Q: What does hybrid DFT (HSE06) give for Ca2AcBiO6 [R3, #146]?
A: The computed Eg is 3.30 eV.

Q: What does hybrid DFT (HSE06) give for NiSnSe [Pca21, #29]?
A: The computed Eg is 0.00 eV.

Task: estimate the DFT (r2SCAN) result for Ra2CePtO6 [Fm-3m, #225].
Answer: computed Eg 1.56 eV

As measured, Se (P3121) has a band gap of 1.74 eV.
Task: estimate the hybrid DFT (HSE06) result for Se [C2/c].
Answer: computed Eg 0.99 eV

Task: estimate the hybrid DFT (HSE06) result for PbZrBr6 [C2/m].
Answer: computed Eg 3.27 eV

Task: estimate the GW (G0W0@r2SCAN) result for Lu6WO12 [R-3].
Answer: computed Eg 4.93 eV

Task: estimate the hybrid DFT (HSE06) result for K3NaMg2Cl8 [P-3m1, #164].
Answer: computed Eg 6.29 eV

Task: estimate the DFT (r2SCAN) result for Pd5CuP [P4/mmm, #123].
Answer: computed Eg 0.00 eV

Task: estimate the DFT (r2SCAN) result for SrIr3Si7 [R-3c].
Answer: computed Eg 0.00 eV

Q: What does DFT (r2SCAN) give for Ag14InGa [Amm2]?
A: The computed Eg is 0.00 eV.

Task: estimate the hybrid DFT (HSE06) result for LaI2F [R3m, #160].
Answer: computed Eg 3.71 eV

Q: What does hybrid DFT (HSE06) give for Ba4ScRu3O12 [R-3m, #166]?
A: The computed Eg is 1.53 eV.